First-principles data

compound & space group & case & measured & functional & remark & result \\
\hline
A7 antimony & - & (101̄0) plane strained biaxially by -3% & - & DFT-LDA & doubtful & density of states N(E) averaged over approximately EF ± 0.2 eV 0.085 states/eV per atom \\
Ru & Fm-3m & - & Ru (phase not stated): density 12.45 g/cm³ (one of several solid forms) & DFT (PBE) & - & mass density 12.13 g cm⁻³; average nearest-neighbor distance 2.695 Å; lattice constant a 3.811 Å; average nearest-neighbor distance at the 12-coordinate Ru site 2.695 Å \\
CoNi₃Si₄ & R3 & with the lattice vectors of PtNi₃Si₄ & - & DFT (PBE) & - & average nearest-neighbor distance 2.401 Å; average nearest-neighbor distance at the 13-coordinate Co site 2.652 Å \\
A15 Mo₃Ga & Pm3̄n & (001) plane strained biaxially by +0.75% & - & MACE-MPA-0 (machine-learned potential) & - & E_strain 2.558 meV atom⁻¹; average in-plane stress (tensile positive) 3.495 GPa \\